DFT results

1. La4AgAuGe4 (Cm): PET-OMAD-S (machine-learned potential) bulk modulus B 64 GPa